Computed values

rutile SnO<sub>2</sub> (P4<sub>2</sub>/mnm), Co interstitial by hybrid DFT (HSE06) (remark: a lower state may be missing; less sure for a partly filled d or f shell; the host's gap may be too narrow; this method missed its lab check) => trap level E<sub>t</sub> − E<sub>v</sub> (2+/3+) 1.04 eV, trap depth E<sub>c</sub> − E<sub>t</sub> (2+/3+) 1.82 eV
non-defect O atom near the interface of a-InGa<sub>3</sub>Zn<sub>2</sub>O<sub>8</sub> with an a-Al<sub>2</sub>O<sub>3</sub> overlayer, 4.0 Å into the amorphous InGa3Zn2O8 from interface 1, total charge +1, reaction: O-H → H on another O, sought towards the channel's middle by hybrid DFT (HSE06) (remark: one path at one site in one model; the products have a lower arrangement; not checked against measurements) => E<sub>TS</sub> − E<sub>FS</sub> 0.53 eV, energy of the final state relative to the initial state -0.48 eV
an O vacancy with added 2 H near the interface of amorphous Al2O3 on amorphous InGaZnO4, 6.4 Å into the amorphous InGaZnO4 from interface 1 by hybrid DFT (HSE06) (remark: one site in one model; the defect moves or rebonds away from this site; a lower structure may be missing; includes a wider rearrangement of the stack; not checked against measurements) => energy gained by binding 2 separate interstitial H atoms from 4.7 Å into a-InGaZnO<sub>4</sub> (positive if bound), E<sub>F</sub> at the bottom of the a-InGaZnO<sub>4</sub> conduction band -1.19 eV
a-InGaZnO<sub>4</sub>, O atom (bonded to 2 In and 1 Ga; 3.56 Å from the defect) at interstitial H (charge -1; as H on metal; nearest metals Ga at 1.6 Å, Ga at 2.1 Å, Zn at 3.3 Å, In at 3.3 Å and Ga at 3.3 Å) by DFT (r2SCAN) (remark: not checked against measurements; a learned potential made the glass; usually not the lowest form at this charge; without the cell's charged background, about 0.2 eV higher per unit of positive charge; with the core hole its sign may differ) => O 1s binding energy shift in the initial-state approximation, relative to the O mean in the pristine film 0.24 eV, initial-state oxygen 1s core-electron binding energy minus that of the same atom without the defect 0.04 eV
two-atom system of uncharged He and Ta in free space, lowest-energy electronic solution found, vs. two non-interacting atoms by scalar-relativistic CCSD(T) (remark: not checked against measurements; lacks spin-orbit coupling, which matters here) => interaction energy ΔE<sub>int</sub> at 2 Å 0.488 eV, interaction energy ΔE<sub>int</sub> at 2.2 Å 0.362 eV, interaction energy ΔE<sub>int</sub> at 2.4 Å 0.266 eV, interaction energy ΔE<sub>int</sub> at 2.6 Å 0.186 eV, interaction energy ΔE<sub>int</sub> at 2.8 Å 0.122 eV, interaction energy ΔE<sub>int</sub> at 3 Å 0.075 eV
gaseous AlCl(NH3), name: amminechloroaluminium by CCSD(T)//ωB97X-D3(BJ) (remark: not checked against measurements) => ionization energy without geometry relaxation 7.75 eV, adiabatic IP 7.27 eV
F at the coherent interface of W(001) with TiN(001), most stable site, solute coverage 1 atom per 0.80 nm², 1:1 coincidence cell, 0° rotation, TiN strained 5.9% and 5.9% by DFT (r2SCAN) (remark: an idealized interface, with no sites tried inside the TiN; a lower, rearranged form isn't counted) => distance from the F solute to the nearest Ti atom 2.02 angstrom, distance from the F solute to the nearest W atom 2.10 angstrom, distance from the F solute to the nearest N atom 2.20 angstrom, QTAIM charge of the F solute -0.81 e, V<sub>Vor</sub>(F solute) 10.2 Å^3
wurtzite AlN:Mg (6.25% of cation sites) with compensating N vacancies (2.08% of N sites), zero pressure, one Al<sub>45</sub>Mg<sub>3</sub>N<sub>47</sub> SQS by DFT (r2SCAN) (remark: the same calculation in r2SCAN+rVV10 missed its lab check) => electromechanical coupling coefficient k_t² 8.1 %
hydroxylated monoclinic ZrO<sub>2</sub> (-111) surface with a bridging OH density of 4.5 nm⁻², tetrakis(dimethylamido)hafnium adsorbed on a full inhibitor layer of trimethoxy(propyl)silane (bound by Si(nPr)(OMe)3 + H* → SiC5H13O2* + CH4O; 2.3 per nm²), less one molecule per cell,, 10 Pa gas pressure, 1.33 nm² cell by transition-state theory on HSE06-D3(BJ)//r2SCAN+rVV10 (remark: not checked against measurements; with estimated vibrations) => log10(equilibrium coverage) of the molecularly adsorbed species at 250 °C, as a fraction of sites and with reactions neglected 0.0
amorphous 4:2:3 indium-gallium-zinc oxide, O atom (bonded to 1 In, 1 Ga and 1 Zn at 1.82 to 2.11 Å), melt-quench model no. 6, without defects by r2SCAN with semicore states (remark: such values missed their lab check; a learned potential made the glass) => ¹⁷O NMR quadrupolar coupling parameter C_Q 4.43 MHz
aqueous cleavage of the Si-Si bond of SiH3-SiH3 (a cluster model of silicon) by HF2⁻ with NH4⁺, +3 explicit H2O, [preassociated etchant] = 1 M, direct path, no adduct, not the lowest found by ωB97M-V/SMD//B3LYP-D4 (remark: this method missed its lab check) => Δ‡G at 25 °C (greatest increase from the reactants or any preceding local minimum) 105.8 kJ/mol
gas-phase reaction Mo(CO)5 + SiF(OH)(OSiH3)2 → MoH(OSiF(OSiH3)2)(CO)5, second reactant: a molecular model of a silanol beside a fluoride; surface modeled: silica by transition-state theory with Eckart tunneling on PW6B95-D3(BJ)//ωB97X-D3(BJ) (remark: not checked against measurements) => log10 k at 100 °C (high-pressure limit, k in cm³ molecule⁻¹ s⁻¹) -26.4, log10 k at 200 °C (high-pressure limit, k in cm³ molecule⁻¹ s⁻¹) -24.4, log10 k at 300 °C (high-pressure limit, k in cm³ molecule⁻¹ s⁻¹) -23.0, log10 k at 400 °C (high-pressure limit, k in cm³ molecule⁻¹ s⁻¹) -22.1
dissociative electron ionisation of an isolated TaO(NH<sub>2</sub>)<sub>2</sub> molecule into TaO(NH<sub>2</sub>)⁺, neutral NH<sub>2</sub> and 2 outgoing electrons by CCSD(T)//ωB97X-D3(BJ) (remark: not checked against measurements) => minimum energy thermochemically required for the reaction at 0 K 11.78 eV
PtAl (P2<sub>1</sub>3), freestanding 1.69 nm thick membrane with (111) surface orientation, made, thickness: 24 atomic layers, surfaces: nonequivalent, top termination: Pt, cut 0.87 Å above the next Al layer, temperature: 300 K, current direction: [10-1] by DFT (r2SCAN) (remark: not checked against measurements) => G<sub>ball</sub>/W (ΔE<sub>F</sub> = -0.2 eV) 4.58 G₀/nm, G<sub>ball</sub>/W (ΔE<sub>F</sub> = -0.1 eV) 5.17 G₀/nm, G<sub>ball</sub>/W (ΔE<sub>F</sub> = +0.1 eV) 3.98 G₀/nm, G<sub>ball</sub>/W (ΔE<sub>F</sub> = +0.2 eV) 3.70 G₀/nm
RuAl (Pm-3m), Ti substituting for Al at the (110) antiphase boundary, R = 1/2[1-11], after in-plane sliding away from the ideal structure by RPBE on r2SCAN geometries (remark: not checked against measurements) => segregation energy at the site closest to the fault plane (negative = bound) -0.024 eV
CH<sub>3</sub>CH<sub>2</sub>CH<sub>3</sub>* on Si-terminated t-MoSi<sub>2</sub>(112) by rev-vdW-DF2 (remark: this method missed its lab check) => energy of adsorption (negative = exothermic) -0.32 eV, formation energy (reference species: CH<sub>4</sub>(g), H<sub>2</sub>(g)) 1.02 eV
3C-Ag, diffusion of interstitial H, path: the lowest for long-range travel by DFT-PBEsol => migration barrier 0.24 eV
an isolated pair of neutral K and Ta atoms, lowest electronic state found, head-on collision, by centre-of-mass energy by scalar-relativistic CCSD(T) (remark: not checked against measurements) => distance of closest approach at 300 eV 0.839 angstrom, distance of closest approach at 1000 eV 0.602 angstrom
shorted capacitor of wurtzite Al0.67Sc0.33N (0001) on Pt(111) and under Al(111), 8 cation planes thick, ordered alloy with zigzag chains of the rarer cation, fcc Pt and fcc Al strained to fit the film, abrupt single-domain model, polarized away from the top interface, at the interface that the polarization points away from by r2SCAN+rVV10 (remark: not checked against measurements; an electrode reconstructed) => N(film)–Al(electrode) contacts per unit interface area 10.9 per nm², d<sub>min</sub>(N_film–Al_electrode) 1.92 angstrom, mean interfacial bond length between film N and electrode Al 1.93 angstrom, Sc(film)–Al(electrode) contacts per unit interface area 14.5 per nm², d<sub>min</sub>(Sc_film–Al_electrode) 2.96 angstrom, mean interfacial bond length between film Sc and electrode Al 3.26 angstrom
Hf2Si (I4/mcm), Hf vacancy by DFT (r2SCAN) (remark: this method missed its lab check on diffusion in compounds) => basal-plane migration energy 1.94 eV, basal-plane diffusion activation energy Q, E<sub>f</sub> + E<sub>m</sub>, stoichiometric composition at 300 °C 5.98 eV, migration barrier along c 1.94 eV, c-axis diffusion activation energy Q, E<sub>f</sub> + E<sub>m</sub>, stoichiometric composition at 300 °C 5.98 eV
silanol-terminated SiO<sub>2</sub>(101) in the α-cristobalite structure, α<sub>OH</sub> = 4.9 OH/nm² (single silanols only), reaction O-HfCl3* + N2H4 → O-HfCl2(NHNH2)* + HCl (co-reactant's ligand exchange; following O-H* + HfCl4 → O-HfCl3* + HCl; the grafted Hf is bonded to one O and one OH of the surface), 1.63 nm² supercell by ωB97M-V//r2SCAN+rVV10 (remark: r2SCAN+rVV10 missed its lab check on barriers; the saddle may be that of another motion) => barrier height referenced to the adsorbed state 1.75 eV, relative energy of the transition state (zero = separated reactants) 0.37 eV, reverse activation barrier measured from the adsorbed final state 0.06 eV, overall kinetic barrier for reaction and desorption (largest cumulative climb between any state and a later one) 1.98 eV
CpH adsorbed on Ni-terminated δ-Ni2Si(100) (axes b < a < c) by RPBE//rev-vdW-DF2 (remark: the same calculation in rev-vdW-DF2 missed its lab check on binding energies) => harmonic free energy of adsorption at 10 Pa and 200 °C 0.39 eV, harmonic free energy of adsorption at 10 Pa and 300 °C 0.66 eV, harmonic free energy of adsorption at 10 Pa and 400 °C 0.94 eV
two-atom system of uncharged Li and Ne in free space, lowest-energy electronic solution found, vs. two non-interacting atoms by scalar-relativistic Hartree-Fock (remark: not checked against measurements) => interaction energy ΔE<sub>int</sub> at 1.2 Å 3.543 eV, interaction energy ΔE<sub>int</sub> at 1.3 Å 2.187 eV, interaction energy ΔE<sub>int</sub> at 1.4 Å 1.385 eV, interaction energy ΔE<sub>int</sub> at 1.5 Å 0.913 eV, interaction energy ΔE<sub>int</sub> at 1.6 Å 0.636 eV, interaction energy ΔE<sub>int</sub> at 1.8 Å 0.374 eV
β-Si3N4 (P63/m), interstitial Fe, charge -2, spin 1, about Cs symmetry, nucleus: Si with 4 N at 1.71 to 1.74 Å, 3.69 Å from the atom with the most spin, mean of 2 alike by PBEsol on HSE06 geometries (remark: the isotropic part lacks core polarization) => A<sub>iso</sub>(²⁹Si) 4.12 MHz, axial component b of the ²⁹Si hyperfine tensor (A∥ = a + 2b) -0.42 MHz
P63mc 4H-SiC with 1.56% substitution of Si by As (7.6×10²⁰ cm⁻³), periodic supercell, dopant charge state q = 0, k site next to 4 C, undoped r2SCAN cell parameters, site point group 3m, SOC not included by HSE06 on r2SCAN geometries (remark: not checked against measurements; another form is close in energy, and other methods may prefer it) => energy shift on doping of the lowest component of the split conduction band minimum -0.121 eV, spectral weight carried by the lowest level arising from the conduction-band-edge splitting 21 %, energy of the second-lowest split conduction-band-edge level in the doped crystal relative to the undoped edge -0.046 eV, spectral weight carried by the second-lowest level arising from the conduction-band-edge splitting 76 %
two-atom system of uncharged P and Mo in free space, head-on approach along the lowest potential curve found, at the stated c.m. energy by scalar-relativistic LDA (remark: not checked against measurements) => distance of closest approach at 1000 eV 0.528 angstrom, distance of closest approach at 3000 eV 0.3575 angstrom
clean (110) surface of NiAl, F atom (bonded to Ti, and to Al of the surface; one of 3 alike) of intact adsorbed TiF4, coverage = 1.08/nm2 by RPBE ΔSCF on r2SCAN+rVV10 geometries (remark: its lab check passed, but had no case like this) => F 1s XPS peak position on a Fermi-referenced binding-energy scale calibrated with one measured line 685.06 eV
C15 Al<sub>2</sub>Sc (Fd-3m), single-crystalline, (110) top surface, in-plane current with I ⟂ [1-10], specularity parameter p = 0 at all surfaces by r2SCAN + a Boltzmann size-effect model (remark: not checked against measurements; its bulk resistivity comes from a calculation that missed its lab check) => ρ<sub>film</sub> (5 nm, 295 K) 29.1 uOhm cm, ρ<sub>film</sub> (10 nm, 295 K) 22.7 uOhm cm, ρ<sub>film</sub> (20 nm, 295 K) 19.2 uOhm cm
Cu_1 on clean TiC(100) by r2SCAN+rVV10 (remark: this method missed its lab check on barriers) => adatom migration barrier for hopping in the most favorable direction 0.197 eV
surface-hydroxylated m-HfO<sub>2</sub>(-111) (2.3 OH_t and 2.3 OH_br per nm²), I atom (bonded to Hf of the surface; accepting an H bond from O) of reacted HfI4 (split into HfI3 (on Hf and O) and I (on Hf)), coverage = 0.76/nm2 by PBEsol ΔSCF on r2SCAN+rVV10 geometries (remark: not checked against measurements; other products may be lower) => I 3d5/2 core-level shift (CLS) from the line of I bound to Hf in gas-phase HfI<sub>4</sub> -2.82 eV
amorphous In-Ga-Zn oxide (In:Ga:Zn = 1:2:1), In atom (neighbours O at 2.13, 2.14, 2.17, 2.22 and 2.24 Å; nearest metal Zn at 3.18 Å; 2.02 Å from the defect) at an O vacancy (charge +2; the missing O was bonded to 2 In and 1 Ga; nearest metals Ga at 2.0 Å, In at 2.0 Å, In at 2.9 Å, In at 3.4 Å and Ga at 3.5 Å) by LAK ΔSCF on r2SCAN geometries (remark: not checked against measurements; a learned potential made the glass; includes a lasting rearrangement of the glass; without the cell's charged background, about 0.2 eV higher per unit of positive charge) => In 3d XPS binding energy shift vs. the mean over In atoms in the defect-free film 0.79 eV
dissociation of WFCl<sub>2</sub> into WCl<sub>2</sub> and F in the gas phase by PBE0-D3(BJ)//ωB97X-D3(BJ) (remark: not checked against measurements; a ground state's spin is unsure) => bond dissociation energy at 0 K 5.62 eV